Simulation summary

At the SevenNet-l3i5 (machine-learned potential) level, orthorhombic Zr4TaWAu2 (Pmma) (2 + 2 superlattice) shows a bulk modulus of 130 GPa.